At the HSE06+D3 level, a sheet of Sb2Te3 in P-3m1 (3 layers) shows an electron affinity of 4.17 eV. At the TM level, the (100) surface of MgTl2SiTe4 in I-42m (8.3 Å film) shows an electron affinity of 4.44 eV. At the DD-RSH-CAM level, neutral Va_Sr (5-fold site) in Sr3In2As4 in No. 12 (27 atoms/cell) shows a calculated widest gap near the Fermi level of 0.559 eV and a calculated gap between filled and empty levels of 0.000 eV. At the DFT (r2SCAN) level, YNi2Cu(11-20) surface in No. 166 (4.0 Å thin film) shows a surface energy of 1.71 J/m2. At the PET-OMat-S (machine-learned potential) level, BaAg2VS4 in No. 23 shows an energy of formation of -0.88 eV/atom. According to DFT (PBEsol), Co_Zn in kesterite-type Cu2ZnGeTe4 (1 in every 4 substituted) (remark: doubtful: the moment doesn't fit the electron count, so bands are partly filled on this k-mesh) has a net spin moment of the cell of 1.595 μB and a largest spin moment on one atom of 1.171 μB. At the MACE-MPA-0 (machine-learned potential) level, a neutral B-on-P antisite in LaCo2BP in I4mm (25-atom cell, from the pure elements) shows a defect formation energy of 1.52 eV. According to DFT (PBEsol), MgY2Au(110) surface in No. 123 (12.9 Å thin film) has a work function of 3.59 eV.